Formula	Symmetry	System	Method	Result
orthorhombic NdBr3	Cmcm, No. 63	-	r2SCAN+rVV10	MFP below which phonons contribute 50% of κ_lat at 300 K (r²SCAN, BTE) 12.4 nm; r2SCAN-BTE orientationally averaged lattice thermal conductivity at 300 K in the isotopically pure limit 2.07 W/mK; four-phonon (4ph) share of scattering among the phonons responsible for heat transport at 300 K from the Peierls–Boltzmann equation in r2SCAN 7 %; maximum over directions of the lattice thermal conductivity (LTC) at 300 K using r²SCAN with a dispersion correction 3.1 W/mK
K2S	Fm-3m	carriers: holes	full matrix elements in PBEsol, on HSE06's bands	full-matrix-element hole mobility 0 cm²/(V s)
orthorhombic Y4Pb3Si	Amm2, No. 38	-	r2SCAN	V/N 27 Å³ per atom
tetragonal BaPdH3	I4/mcm, No. 140	-	PBEsol	ρ_calc 6.59 g cm⁻³; total DOS at the Fermi energy 0.20 per eV per atom
WB2Se2S2	P-6m2	-	rev-vdW-DF2	ρ_calc 6.11 g cm⁻³
trigonal Li2Pt3Al6	P-3m1, No. 164	-	r2SCAN, from the optical spectrum	plasma frequency ωp of the free electrons 6.73 eV
orthorhombic ScRu2Si2	Pbcm, No. 57	-	PBEsol	ρ_calc 7.00 g cm⁻³; total DOS at the Fermi energy 0.50 per eV per atom
TiTa2O7	Cm	-	r2SCAN with independent particles and HSE06's gap	high-frequency dielectric constant ε∞ in the independent-particle approximation 4.43; νd 24.1; spread in the absorption edge across light polarizations 0.31 eV; linear absorption coefficient at a wavelength of 589 nm 0.00 per μm
monoclinic VSbO4	C2, No. 5	-	r2SCAN	V/N 12 Å³ per atom
orthorhombic K2PtBi2	Cmcm, No. 63	-	r2SCAN+rVV10, from the optical spectrum	plasma frequency ωp of the free electrons 3.58 eV
tetragonal CaCoSi	P4/nmm, No. 129	-	anisotropic Eliashberg theory in PBEsol	anisotropic Eliashberg Tc 0.1 K
rhombohedral K2AgBiCl6	R3, No. 146	-	r2SCAN+rVV10	net spin moment 0.0 μB/atom